With PET-OMAD-S (machine-learned potential), we obtain for CdZn5S6 [R3] a ΔHf of -0.79 eV per atom.
Calculations on Mo3Cd [Pm-3n] with DFT (PBEsol) yield a ΔHf of 0.32 eV per atom.
Calculations on Ba2PtCuBi2 [P-6m2] with DFT (PBEsol) yield a ΔHf of -0.65 eV per atom.
Calculations on Rb2MnCl4 [I4/mmm] with DFT-LDA (remark: not the ground state) yield a ΔHf of -1.87 eV per atom.
With r2SCAN+rVV10, we obtain for L12 VCo3 (remark: doubtful: it includes the strain energy of another functional's geometry) a ΔHf of -0.02 eV per atom.
Calculations on PbSn2S2Te [Cmc2_1] with DFT (r2SCAN) yield a ΔHf of -0.42 eV per atom.
Calculations on Th2CuAgAsPO2 [Pm] (superlattice with a 2 + 2 repeat) with DFT (r2SCAN) yield a ΔHf of -2.10 eV per atom.
With rev-vdW-DF2, we obtain for TiNbCoNiCu2 [P3m1] (superlattice with a 1 + 1 repeat) (remark: doubtful: it includes the strain energy of another functional's geometry) a ΔHf of -0.09 eV per atom.
Calculations on Co2PtAl3 [P4/mmm] with DFT (PBEsol) yield a ΔHf of -0.73 eV per atom.
Calculations on BaPt2Ag2Au [Cccm] with hybrid DFT (HSE06) yield a ΔHf of -0.39 eV per atom.
Calculations on LuScH2Br4 [P-6m2] (superlattice with a 1 + 1 repeat) with MS0 (remark: doubtful: it includes the strain energy of another functional's geometry) yield a ΔHf of -1.55 eV per atom.
Calculations on ThSnS3 [P2_1/m] with DFT (r2SCAN) yield a ΔHf of -1.52 eV per atom.
Calculations on Zr2CuAs2 [P6_3/mmc] with SCAN+rVV10 (remark: doubtful: it includes the strain energy of another functional's geometry) yield a ΔHf of -0.91 eV per atom.
With r2SCAN+D3(BJ), we obtain for a two-dimensional crystal of TaNbCSe2 a ΔHf of -0.87 eV per atom.
With DFT (PBEsol), we obtain for Ti2GaGe [P63/mmc] a ΔHf of -0.33 eV per atom.
Calculations on TiVN2 [R-3m] (1 + 1 superlattice) with DFT (r2SCAN) yield a ΔHf of -1.59 eV per atom.